Compound & Symmetry & Case & Functional & Remark & Result \\
\hline
amorphous indium gallium zinc oxide with an atomic ratio of In:Ga:Zn = 2:1:1 & - & O atom (neighbours Zn at 2.05 Å (which has 4 O), In at 2.16 Å (5 O), In at 2.16 Å (5 O), In at 2.38 Å (6 O); 2.57 Å from the defect) at an O vacancy holding one H (charge -1; as H on metal; the missing O was bonded to 1 Ga and 2 Zn; nearest metals Zn at 1.6 Å, Ga at 1.6 Å, Zn at 2.6 Å, Zn at 2.7 Å and Zn at 3.4 Å) & DFT (r2SCAN) & such values missed their lab check; a learned potential made the glass; it may ionize in a larger cell; metals trap two of the electrons, and in HSE06 such forms are almost never as stable as charge +1 & quadrupole coupling C_Q of ¹⁷O -1.06 MHz; field-gradient asymmetry η 0.68 \\
wurtzite aluminum nitride & #186 & Os substituting for Al, net spin moment: 3 μB for charge -2, 2 μB for charge -3 & HISS & such barriers missed their lab check, and real ones can be far lower & classical capture barrier from the configuration-coordinate curves (electron capture at charge -2) 0.04 eV; Marcus capture barrier (electron capture at charge -2) 0.04 eV \\
amorphous Ga-Zn-O with Ga:Zn = 1:1 & - & O atom (of a hydroxyl; neighbours Ga at 1.91 Å (which has 4 O), Zn at 2.03 Å (4 O), Zn at 2.12 Å (4 O); H at 1.027 Å; 1.03 Å from the defect) at interstitial H (charge -1; as a hydroxyl; nearest metals Zn at 2.5 Å, Ga at 2.5 Å, Zn at 2.5 Å, Ga at 2.6 Å and Ga at 3.0 Å) & HSE06 on r2SCAN geometries & such values missed their lab check; a learned potential made the glass; metals trap two of the electrons; includes a lasting rearrangement of the glass & quadrupole coupling C_Q of ¹⁷O -3.83 MHz; field-gradient asymmetry η 0.36 \\
bare Co(0001) & - & Cl atom (in Cl4W; bonded to W, and to 2 Co of the surface; Cl-W 2.43 Å, Cl-surface Co 2.49 to 2.55 Å) of reacted WCl6 (split into Cl4W (on Co) and 2 × Cl (on Co)), coverage 1.19 per nm² & r2SCAN ΔSCF on r2SCAN+rVV10 geometries & not checked against measurements; other products may be lower & core-level Cl 2p3/2 binding-energy shift (relative to Cl bonded to W in gaseous WCl6, after adding the adsorbate-free surface's work function) -1.60 eV; initial-state part of the Cl 2p3/2 shift (relative to Cl bonded to W in gaseous WCl6, after adding the adsorbate-free surface's work function) 0.65 eV; final-state (screening) part of the Cl 2p3/2 shift (relative to Cl bonded to W in gaseous WCl6, after adding the adsorbate-free surface's work function) -2.25 eV \\
reaction Rh(acac)(cod)* → Rh(cyclo[CH2CH2CHCHCH2CHCHCH])(acac)* + H* on Rh(111) precovered with 5.1 O per nm² & - & 1.57 nm² cell, acac: acetylacetonate, cod: 1,5-cyclooctadiene & optB88-vdW//rev-vdW-DF2 & the same calculation in rev-vdW-DF2 missed its lab check on clean surfaces' barriers & activation barrier from the adsorbed reactant 1.10 eV; energy of the transition state less that on the clean surface, both relative to the gas 0.95 eV \\
Cl2 adsorbed on hydroxylated bixbyite In2O3(111), with 3.4 bridging OH per nm² & - & coverage 0.56 per nm², intact & r2SCAN+rVV10 & not checked against measurements; partly dissociated, with a bond stretched by over 18%; a bond of the surface opens & adsorption energy (negative if bound) -0.97 eV \\
gas-phase dissociation Mg(OH)(acac) → Mg(acac) + OH & - & acac: acetylacetonato & CCSD(T)//ωB97X-D3(BJ) & not checked against measurements & bond dissociation energy at 0 K 4.96 eV \\
Σ9 (114) twin boundary in B20 CoSi & - & - & RPBE & not checked against measurements & grain boundary energy 1.286 J/m² \\